Calculated properties

- reaction Mo(N(CH3)2)4* → Mo(N(CH3)2)3* + N(CH3)2* on Mo(110) precovered with 11.4 O per nm², 1.75 nm² cell: harmonic transition-state theory on r²SCAN+rVV10//rev-vdW-DF2 (remark: the same calculation in rev-vdW-DF2 missed its lab check on clean surfaces' barriers; includes a transfer of charge that depends on the cell, and is probably overstated; an adsorbed state may be short-lived; it may split as it lands; the layer has a lower arrangement that the search missed; the saddle has no imaginary mode on a rigid slab; the layer rearranges into a higher form than its reference, and a lower one may exist; getting through the layer probably has a higher barrier; may be too fast, as any rise to the separated fragments isn't counted) log10(k$_1$/s⁻¹), forward step, T = 200 °C 5.7, log10(k$_1$/s⁻¹), forward step, T = 300 °C 6.0, log10(k$_1$/s⁻¹), forward step, T = 400 °C 6.2
- CH$_3$C(O)NCH + O → CH$_3$C(O)NC + OH reaction with all species adsorbed on Ru(10-15): harmonic transition-state theory on RPBE//rev-vdW-DF2 log10(k$_f$/s⁻¹) at 200 °C, per site at unit coverages -2.6, log10(k$_f$/s⁻¹) at 300 °C, per site at unit coverages 0.1, log10(k$_f$/s⁻¹) at 400 °C, per site at unit coverages 2.1, log10 of the backward rate constant in site⁻¹ s⁻¹ at 300 °C and unit coverages -0.1